With r2SCAN, we obtain for As$_4$FeNi (space group No. 10) a second-order elastic constant C$_{44}$ of 72.3 GPa, a second-order elastic constant C$_{55}$ of 133 GPa, a second-order elastic constant C$_{66}$ of 124 GPa, a second-order elastic constant C$_{15}$ of -0.3 GPa, a second-order elastic constant C$_{25}$ of 7.4 GPa and a second-order elastic constant C$_{35}$ of -2.1 GPa.
With r2SCAN, we obtain for GaRu$_3$V$_2$ (space group No. 123) a second-order elastic constant C$_{11}$ of 386 GPa, a second-order elastic constant C$_{12}$ of 190 GPa, a second-order elastic constant C$_{13}$ of 170 GPa, a second-order elastic constant C$_{33}$ of 407 GPa, a second-order elastic constant C$_{44}$ of 119 GPa and a second-order elastic constant C$_{66}$ of 134 GPa.
Calculations on Ba$_3$LaS$_6$Sc (space group No. 167) with r2SCAN+rVV10 yield a second-order elastic constant C$_{11}$ of 88.9 GPa, a second-order elastic constant C$_{12}$ of 33.2 GPa, a second-order elastic constant C$_{13}$ of 29.8 GPa, a second-order elastic constant C$_{33}$ of 129 GPa, a second-order elastic constant C$_{44}$ of 33.8 GPa and a second-order elastic constant C$_{14}$ of 2.9 GPa.
Calculations on NiS$_4$Zr$_2$ (space group No. 8) with r2SCAN yield a second-order elastic constant C$_{46}$ of -17.1 GPa.
Calculations on MgBe2N2 (space group P-3m1) with r2SCAN yield a second-order elastic constant C$_{11}$ of 465 GPa, a second-order elastic constant C$_{12}$ of 66.2 GPa, a second-order elastic constant C$_{13}$ of 70.0 GPa, a second-order elastic constant C$_{33}$ of 440 GPa, a second-order elastic constant C$_{44}$ of 171 GPa and a second-order elastic constant C$_{14}$ of -38.3 GPa.
With r2SCAN, we obtain for Bi$_2$Ga$_4$O$_9$ (space group No. 55) a second-order elastic constant C$_{11}$ of 144 GPa, a second-order elastic constant C$_{12}$ of 77.4 GPa, a second-order elastic constant C$_{13}$ of 60.5 GPa, a second-order elastic constant C$_{22}$ of 164 GPa, a second-order elastic constant C$_{23}$ of 70.2 GPa and a second-order elastic constant C$_{33}$ of 222 GPa.
Calculations on CRu$_2$Sn$_2$Y$_2$ (space group No. 12) with r2SCAN yield a second-order elastic constant C$_{46}$ of 2.3 GPa.
Calculations on C$_3$H$_{10}$Cu$_2$N$_{14}$ (space group No. 2) with r2SCAN+rVV10 yield a second-order elastic constant C$_{44}$ of 7.5 GPa, a second-order elastic constant C$_{55}$ of 7.0 GPa, a second-order elastic constant C$_{66}$ of 7.0 GPa, a second-order elastic constant C$_{14}$ of -0.5 GPa, a second-order elastic constant C$_{15}$ of -2.0 GPa and a second-order elastic constant C$_{16}$ of -0.4 GPa.
With r2SCAN+rVV10, we obtain for MnS$_4$Si (space group No. 12) a second-order elastic constant C$_{44}$ of 58.9 GPa, a second-order elastic constant C$_{55}$ of 33.0 GPa, a second-order elastic constant C$_{66}$ of 25.0 GPa, a second-order elastic constant C$_{15}$ of -10.4 GPa, a second-order elastic constant C$_{25}$ of -11.7 GPa and a second-order elastic constant C$_{35}$ of -49.1 GPa.
Calculations on InRuSc$_3$ (space group No. 69) with r2SCAN yield a second-order elastic constant C$_{11}$ of 173 GPa, a second-order elastic constant C$_{12}$ of 56.7 GPa, a second-order elastic constant C$_{13}$ of 65.2 GPa, a second-order elastic constant C$_{22}$ of 115 GPa, a second-order elastic constant C$_{23}$ of 43.1 GPa and a second-order elastic constant C$_{33}$ of 112 GPa.
Calculations on CoLi$_6$O$_4$ (space group No. 137) with r2SCAN+U yield a second-order elastic constant C$_{11}$ of 177 GPa, a second-order elastic constant C$_{12}$ of 61.8 GPa, a second-order elastic constant C$_{13}$ of 47.8 GPa, a second-order elastic constant C$_{33}$ of 180 GPa, a second-order elastic constant C$_{44}$ of 61.3 GPa and a second-order elastic constant C$_{66}$ of 60.3 GPa.
With r2SCAN+U, we obtain for CoFeO$_{12}$P$_4$ (space group No. 15) a second-order elastic constant C$_{46}$ of 1.7 GPa.
Calculations on Cu$_3$LaPd$_2$ (space group No. 65) with r2SCAN yield a second-order elastic constant C$_{11}$ of 207 GPa, a second-order elastic constant C$_{12}$ of 86.3 GPa, a second-order elastic constant C$_{13}$ of 82.3 GPa, a second-order elastic constant C$_{22}$ of 201 GPa, a second-order elastic constant C$_{23}$ of 87.9 GPa and a second-order elastic constant C$_{33}$ of 223 GPa.
Calculations on C$_6$F$_4$O$_2$ (space group No. 14) with r2SCAN+rVV10 yield a second-order elastic constant C$_{44}$ of 7.7 GPa, a second-order elastic constant C$_{55}$ of 7.1 GPa, a second-order elastic constant C$_{66}$ of 6.6 GPa, a second-order elastic constant C$_{15}$ of 4.5 GPa, a second-order elastic constant C$_{25}$ of -4.1 GPa and a second-order elastic constant C$_{35}$ of -0.7 GPa.
Calculations on C20H15AuN2Sn (space group C2/c) with r2SCAN+rVV10 yield a second-order elastic constant C$_{44}$ of 5.1 GPa, a second-order elastic constant C$_{55}$ of 6.5 GPa, a second-order elastic constant C$_{66}$ of 3.2 GPa, a second-order elastic constant C$_{15}$ of 0.8 GPa, a second-order elastic constant C$_{25}$ of -2.0 GPa and a second-order elastic constant C$_{35}$ of 11.6 GPa.
With r2SCAN+rVV10, we obtain for AsBiN (space group No. 12) (remark: elastically unstable) a second-order elastic constant C$_{44}$ of -1.2 GPa, a second-order elastic constant C$_{55}$ of 2.1 GPa, a second-order elastic constant C$_{66}$ of 21.7 GPa, a second-order elastic constant C$_{15}$ of -2.7 GPa, a second-order elastic constant C$_{25}$ of -2.3 GPa and a second-order elastic constant C$_{35}$ of 0.4 GPa.
Calculations on FeO$_8$V$_3$ (space group No. 2) with r2SCAN+U yield a second-order elastic constant C$_{44}$ of 79.2 GPa, a second-order elastic constant C$_{55}$ of 65.6 GPa, a second-order elastic constant C$_{66}$ of 58.6 GPa, a second-order elastic constant C$_{14}$ of -0.1 GPa, a second-order elastic constant C$_{15}$ of -7.4 GPa and a second-order elastic constant C$_{16}$ of 2.0 GPa.
With r2SCAN, we obtain for Al$_3$La$_{12}$Sc (space group No. 123) a second-order elastic constant C$_{11}$ of 58.0 GPa, a second-order elastic constant C$_{12}$ of 27.5 GPa, a second-order elastic constant C$_{13}$ of 25.0 GPa, a second-order elastic constant C$_{33}$ of 59.1 GPa, a second-order elastic constant C$_{44}$ of 24.1 GPa and a second-order elastic constant C$_{66}$ of 26.8 GPa.
With r2SCAN, we obtain for CoAl6Ge2 (space group P-62m) a second-order elastic constant C$_{11}$ of 191 GPa, a second-order elastic constant C$_{12}$ of 81.0 GPa, a second-order elastic constant C$_{13}$ of 31.1 GPa, a second-order elastic constant C$_{33}$ of 188 GPa and a second-order elastic constant C$_{44}$ of 44.7 GPa.
Calculations on Rb2Be2Si2O7 (space group Pnn2) with r2SCAN yield a second-order elastic constant C$_{44}$ of 7.6 GPa, a second-order elastic constant C$_{55}$ of 63.8 GPa and a second-order elastic constant C$_{66}$ of 8.3 GPa.
Calculations on MgIr2In2 (space group Immm) with r2SCAN yield a second-order elastic constant C$_{44}$ of 49.7 GPa, a second-order elastic constant C$_{55}$ of 56.6 GPa and a second-order elastic constant C$_{66}$ of 63.8 GPa.
With r2SCAN, we obtain for SrCa6Zn2 (space group C2/m) a second-order elastic constant C$_{44}$ of 12.8 GPa, a second-order elastic constant C$_{55}$ of 10.6 GPa, a second-order elastic constant C$_{66}$ of 15.4 GPa, a second-order elastic constant C$_{15}$ of -1.9 GPa, a second-order elastic constant C$_{25}$ of -2.0 GPa and a second-order elastic constant C$_{35}$ of 2.5 GPa.
Calculations on Hf$_6$RhSe$_2$ (space group No. 189) with r2SCAN yield a second-order elastic constant C$_{11}$ of 216 GPa, a second-order elastic constant C$_{12}$ of 92.6 GPa, a second-order elastic constant C$_{13}$ of 106 GPa, a second-order elastic constant C$_{33}$ of 214 GPa and a second-order elastic constant C$_{44}$ of 84.5 GPa.
With r2SCAN, we obtain for PdSe$_3$U (space group No. 62) a second-order elastic constant C$_{44}$ of 31.1 GPa, a second-order elastic constant C$_{55}$ of 38.7 GPa and a second-order elastic constant C$_{66}$ of 31.4 GPa.
Calculations on As$_2$Bi$_2$HfTi$_3$ (space group No. 156) with r2SCAN yield a second-order elastic constant C$_{11}$ of 163 GPa, a second-order elastic constant C$_{12}$ of 69.1 GPa, a second-order elastic constant C$_{13}$ of 80.9 GPa, a second-order elastic constant C$_{33}$ of 168 GPa, a second-order elastic constant C$_{44}$ of 96.2 GPa and a second-order elastic constant C$_{14}$ of -2.9 GPa.
With r2SCAN+U, we obtain for NiMoF6 (space group R-3) a second-order elastic constant C$_{11}$ of 56.1 GPa, a second-order elastic constant C$_{12}$ of -3.3 GPa, a second-order elastic constant C$_{13}$ of 28.6 GPa, a second-order elastic constant C$_{33}$ of 94.5 GPa, a second-order elastic constant C$_{44}$ of 45.5 GPa and a second-order elastic constant C$_{14}$ of -20.8 GPa.
With r2SCAN, we obtain for BaSr2IrO5 (space group Immm) a second-order elastic constant C$_{44}$ of 71.7 GPa, a second-order elastic constant C$_{55}$ of 54.7 GPa and a second-order elastic constant C$_{66}$ of 29.2 GPa.
Calculations on Ag2ZnSnTeS3 (space group Cm) with r2SCAN+rVV10 yield a second-order elastic constant C$_{11}$ of 90.2 GPa, a second-order elastic constant C$_{12}$ of 29.8 GPa, a second-order elastic constant C$_{13}$ of 54.2 GPa, a second-order elastic constant C$_{22}$ of 89.2 GPa, a second-order elastic constant C$_{23}$ of 47.8 GPa and a second-order elastic constant C$_{33}$ of 81.9 GPa.
With r2SCAN, we obtain for As$_2$O$_6$Rh (space group No. 12) a second-order elastic constant C$_{44}$ of 63.3 GPa, a second-order elastic constant C$_{55}$ of 71.4 GPa, a second-order elastic constant C$_{66}$ of 106 GPa, a second-order elastic constant C$_{15}$ of 9.3 GPa, a second-order elastic constant C$_{25}$ of 23.4 GPa and a second-order elastic constant C$_{35}$ of 39.2 GPa.
Calculations on Ba$_2$La$_2$Se$_5$ (space group No. 64) with r2SCAN+rVV10 yield a second-order elastic constant C$_{11}$ of 110 GPa, a second-order elastic constant C$_{12}$ of 27.6 GPa, a second-order elastic constant C$_{13}$ of 28.0 GPa, a second-order elastic constant C$_{22}$ of 85.3 GPa, a second-order elastic constant C$_{23}$ of 40.4 GPa and a second-order elastic constant C$_{33}$ of 84.4 GPa.
Calculations on Au$_{31}$Mn$_9$ (space group No. 83) with r2SCAN yield a second-order elastic constant C$_{16}$ of 3.9 GPa.
Calculations on AlCo$_2$Y$_6$ (space group No. 71) with r2SCAN yield a second-order elastic constant C$_{44}$ of 34.8 GPa, a second-order elastic constant C$_{55}$ of 31.9 GPa and a second-order elastic constant C$_{66}$ of 33.4 GPa.